Simulation summary

Compound	Symmetry	Method	Calculated density [g/cm3]
chromium hafnium nitride (CrHfN)	P4/nmm	r²SCAN	11.1